When dissociative electron attachment to gas-phase TaF(NH2) producing TaF⁻ and NH2 is calculated with CCSD(T)//ωB97X-D3(BJ) (remark: not checked against measurements; a ground state's spin is unsure), the Eth (thermochemical, 0 K) is 3.85 eV.
We ran PBE0-D3(BJ)//ωB97X-D3(BJ) on the unimolecular gas-phase decomposition of C2F3I to CFI + CF2 (parent molecule: trifluoroiodoethylene) (remark: not checked against measurements) and found that its 0 K bond dissociation energy is 4.01 eV.
When the reaction HfCp(NMe2)3 → Hf(C5H5)(NMe2)2* + NMe2* (HfCp(NMe2)3 = (cyclopentadienyl)tris(dimethylamido)hafnium) at a full inhibitor layer of 3-hexyne (bound by hexyne → C6H9* + ½ H2; 3.4 per nm²) on clean W(110) (surface cell area 1.48 nm², p = 10 Pa) is calculated with transition-state theory on rev-vdW-DF2//r2SCAN+rVV10 (remark: not checked against measurements; from a constrained structure, not a true saddle; the final products' energy is unknown; the inhibitors move aside, over an unknown barrier; with estimated vibrations), the log₁₀ of the net reaction rate per surface site (s⁻¹) at 150 °C, side reactions ignored is -56.6, the log₁₀ of the net reaction rate per surface site (s⁻¹) at 250 °C, side reactions ignored is -47.1 and the log₁₀ of the net reaction rate per surface site (s⁻¹) at 350 °C, side reactions ignored is -40.7.
When the H-elimination step cyclo[CH(O)CH2CH2CHCHCH]* → cyclo[CH(O)CH2CHCHCHCH]* + H* on an Ru(10-15) slab is calculated with optB88-vdW//rev-vdW-DF2 (remark: not checked against measurements), the ΔEr (each adsorbed species calculated separately) is -0.41 eV.
We ran LAK on r2SCAN geometries on a Zn atom (bonded to 4 O at 1.88 to 2.17 Å) in amorphous InGaZnO4 generated with a cooling rate of 270 K/ps (melt-quench model no. 1, without defects) (remark: such values missed their lab check; a learned potential made the glass; the sign means little, as η is near 1) and found that its ⁶⁷Zn quadrupole coupling constant (C_Q) is 39.4 MHz.
We ran PBE0-D3(BJ)//ωB97X-D3(BJ) on the gas-phase reaction MoCl5 + Si(CH3)(OSiH3)3 → Mo(CH3)Cl4 + SiCl(OSiH3)3 (second reactant: a molecular model of a methyl; surface modeled: a low-k organosilicate) (remark: not checked against measurements) and found that its H(TS) − H(separated reactants) at 298 K on the doublet (S = 1/2) surface is 136.7 kJ/mol.
When an unsupported 6-cation-layer ZrO2 (100) slab cleaved from the antipolar Pbca phase (Miller indices referred to a 10.1 × 5.3 × 5.1 Å cell, 1 HF adsorbed per 27 Å² surface cell on each side) is calculated with r2SCAN+rVV10 (remark: not checked against measurements; sensitive to the arrangement of H; the k-mesh can miss a band edge), the IP (average of both sides) is 8.18 eV, the mean electron affinity of the two faces is 3.88 eV and the calculated electronic band gap (counting any surface states) is 4.30 eV.
We ran ωB97M-V//ωB97X-D3(BJ) on loss of NH2⁺ from gaseous MoO2Cl(NH2)⁺ to leave neutral MoO2Cl (remark: not checked against measurements) and found that its E_diss at 0 K is 4.60 eV.